Simulation summary

| compound | symmetry | system | functional | remark | result |
|---|---|---|---|---|---|
| LiBiWO6 | #74 | - | PBEsol | - | hole conductivity effective mass (directional harmonic mean) 3.249 m_0 |
| SnGeSeTe | #31 | +0.75% uniaxial strain along [100] | rev-vdW-DF2 | doubtful: the gap is so narrow that the bands may be inverted | hole conductivity effective mass (directional harmonic mean) 0.180 m_0 |
| C5Si | #156 | -0.75% biaxial strain in the (0001) plane | non-SCC DFTB+LJ (tight binding) | - | hole conductivity effective mass (directional harmonic mean) 0.545 m_0; strain energy E_s 1.561 meV per atom; average in-plane stress (σ_xx + σ_yy)/2 (tensile > 0) -4.369 GPa |
| Si2As3PO14 | #1 | - | PBEsol | - | hole conductivity effective mass (directional harmonic mean) 2.330 m_0 |
| YScO3 | #156 | - | LDA | - | hole conductivity effective mass (directional harmonic mean) 0.888 m_0 |
| Y2AlInN4 | I-4m2 | - | PBE | - | hole conductivity effective mass (directional harmonic mean) 0.847 m_0 |
| Ba2SrTi3O9 | Cm | - | PBEsol | doubtful | hole conductivity effective mass (directional harmonic mean) 1.166 m_0 |
| Ge2N2O | #9 | +0.5% uniaxial strain along [010] | optB86b-vdW | - | hole conductivity effective mass (directional harmonic mean) 1.892 m_0 |
| WMoS4 | P-6m2 | +1.2% biaxial strain in the (0001) plane | PBEsol+SOC | - | hole conductivity effective mass (directional harmonic mean) 0.626 m_0 |
| MgZn3Cd2O6 | #8 | -2% biaxial strain in the (100) plane | PW91 | - | hole conductivity effective mass (directional harmonic mean) 0.429 m_0; strain energy E_s 4.584 meV per atom; average in-plane stress (σ_xx + σ_yy)/2 (tensile > 0) -2.615 GPa |
| KLaTi2O6 | #38 | - | mBJ | doubtful | hole conductivity effective mass (directional harmonic mean) 1.504 m_0 |
| InAl3N4 | #156 | at 10 GPa | GLLB-SC | - | hole conductivity effective mass (directional harmonic mean) 0.727 m_0 |